Computed values

| formula | space group | case | functional | remark | net spin moment [μB per atom] |
|---|---|---|---|---|---|
| CoCuAl₂ | #123 | at the lattice parameters of TiCuAl₂ | LAK | - | 0.36 |
| Gd₃Cu₂AgO₆ | #12 | - | PBEsol | - | 1.75 |
| TiNi₂Pb | #225 | at the lattice parameters of TiNi₂Sn | optB88-vdW | - | 0.00 |
| FeAu₅ | #65 | at the lattice parameters of PdAu₅ | r2SCAN+rVV10 | - | 0.56 |
| Hf2SnVSe8 | P3m1 | - | MS1 | - | 0.09 |
| LaFe2Si | R-3m | - | HSE06 | - | 1.17 |
| TbSH | #129 | - | PBEsol | - | 2.00 |
| Pb2MnO3 | Immm | - | rMS-RPBEl | not the ground state | 0.58 |
| Ti2Co | I4/mmm | at 2 GPa | HSE06 | - | 0.17 |
| TiCuAl | #74 | - | HISS | - | 0.51 |
| RuCo₂Ag | #156 | P = 9 GPa | optB86b-vdW | - | 0.70 |
| AgMnInTe3 | P1 | +1.5% biaxial strain in the (100) plane | r2SCAN+rVV10 | - | 0.00 |